We ran r2SCAN on a (100)-oriented surface of tetragonal ThMn2Ge2 in I4/mmm, tetragonal (film thickness 8.0 Å) (remark: doubtful: the result may owe much to the strain of another method's geometry) and found that its largest on-site spin moment is 3.155 Bohr magnetons.
When a (11-20)-oriented surface of NiAs-type CrTe (film thickness 4.1 Å) is calculated with PBE, the electron work function is 4.3 eV.
When rhombohedral InGaO3 in R3m, rhombohedral is calculated with MACE-MPA-0 (machine-learned potential), the C44 is 78.58 GPa, the Poisson's ratio νH in the Hill approximation is 0.315, the longitudinal sound velocity vl (polycrystalline) is 6.203 km s⁻¹, the polycrystalline shear wave velocity is 3.224 km s⁻¹ and the Debye temperature from elastic constants is 469.1 K.
When NiAg2Al3 in P4/mmm is calculated with LAK, the average DOS within approximately ±0.4 eV of the Fermi level is 0.238 states/eV per atom.